Computed values

r2SCAN+D3(BJ) run on SnSSe (No. 11), point defect I_Se, substituted fraction x = 1/8 finished: unit-cell edge length a = 6.262 Å, unit cell dimension b = 3.758 Å, c-axis length = 6.537 Å, average of the 3 shortest interatomic distances from the doping site = 3.044 Å, atomic volume change ΔΩ/Ω0 = 3.734 %
r2SCAN+rVV10 run on ordered VMo₄Ge₁.₅Si₁.₅ (No. 5), neutral point defect v_Mo (13-fold site), 32-atom supercell finished: density of states N(E) averaged over approximately EF ± 0.4 eV = 0.613 states/eV per atom